Formula; Symmetry; Method; Calculated band gap [eV]
Sc2InAlN4; P4mm; HISS; 1.80
cadmium cyanamide; C2/m; HSE12; 3.96